DFT results

An O atom (bonded to 2 In, 1 Ga and 1 Zn; 2.80 Å from the defect) at an O vacancy (charge 0; the missing O was bonded to 3 In and 1 Zn; nearest metals In at 1.9 Å, Zn at 1.9 Å, In at 2.1 Å, In at 3.2 Å and Zn at 3.5 Å) in amorphous multicomponent oxide with In, Ga and Zn cations in a mole ratio of 3:2:1 was studied in DFT-r2SCAN (remark: such values missed their lab check; a learned potential made the glass; it may ionize in a larger cell; the sign means little, as η is near 1), where its ¹⁷O quadrupole coupling constant (C_Q) equals 1.57 MHz and its electric field gradient asymmetry parameter equals 0.96.
An O atom (bonded to 4 Ga; 2.24 Å from the defect) at an O vacancy (charge +2; the missing O was bonded to 3 Ga; nearest metals Ga at 1.6 Å, Ga at 2.0 Å, Ga at 2.1 Å, In at 2.9 Å and Ga at 3.6 Å) in amorphous InGaO_x (In/Ga = 1/5) was studied in LAK on r2SCAN geometries (remark: such values missed their lab check; a learned potential made the glass), where its ¹⁷O quadrupole coupling constant (C_Q) equals 3.72 MHz.
An O atom (bonded to 2 In and 1 Ga at 1.86 to 2.10 Å) in amorphous InGaO_x (In/Ga = 1/2) (pristine, quenched model 3) was studied in HSE06 on r2SCAN geometries (remark: such values missed their lab check; a learned potential made the glass), where its ¹⁷O quadrupole coupling constant (C_Q) equals 6.32 MHz.
Within HSE06 on r2SCAN geometries, an O atom (bonded to 1 Ga and 2 Zn; 2.67 Å from the defect) at an O vacancy (charge +2; the missing O was bonded to 1 Ga and 3 Zn; nearest metals Ga at 2.1 Å, Zn at 2.3 Å, Zn at 2.4 Å, Zn at 2.5 Å and Zn at 3.2 Å) in amorphous Ga-Zn oxide (Ga:Zn = 1:2) (remark: such values missed their lab check; a learned potential made the glass) is found to have a ¹⁷O quadrupole coupling constant (C_Q) of 3.17 MHz.
An O atom (bonded to 4 In at 2.09 to 2.38 Å) in amorphous InZnO_x (In/Zn = 5/1) (pristine, quenched model 5) was studied in HSE06 on r2SCAN geometries (remark: such values missed their lab check; a learned potential made the glass), where its ¹⁷O quadrupole coupling constant (C_Q) equals 3.46 MHz.
Within DFT-r2SCAN, an O atom (bonded to 2 In and 2 Ga at 1.85 to 2.38 Å) in amorphous multicomponent oxide with In, Ga and Zn cations in a mole ratio of 2:3:1 (pristine, quenched model 7) (remark: such values missed their lab check; a learned potential made the glass) is found to have a ¹⁷O quadrupole coupling constant (C_Q) of -4.02 MHz and an electric field gradient asymmetry parameter of 0.36.
An O atom (bonded to 3 Ga at 1.86 to 1.89 Å) in amorphous GaZnO_x (Ga/Zn = 5/1) (pristine, quenched model 3) was studied in HSE06 on r2SCAN geometries (remark: such values missed their lab check; a learned potential made the glass), where its ¹⁷O quadrupole coupling constant (C_Q) equals 6.09 MHz.
Within HSE06 on r2SCAN geometries, an O atom (bonded to 4 In; 2.63 Å from the defect) at an O vacancy with one H 2.2 Å away (charge -1; as H on metal; the missing O was bonded to 4 In; the metals nearest to the vacant site are In at 1.8 Å, In at 2.0 Å, In at 2.4 Å, In at 2.6 Å and In at 3.7 Å) in amorphous multicomponent oxide with In, Ga and Zn cations in a mole ratio of 3:1:1 (remark: such values missed their lab check; a learned potential made the glass; it may ionize in a larger cell; metals trap two of the electrons, and in HSE06 such forms are almost never as stable as charge +1) is found to have a ¹⁷O quadrupole coupling constant (C_Q) of 2.68 MHz.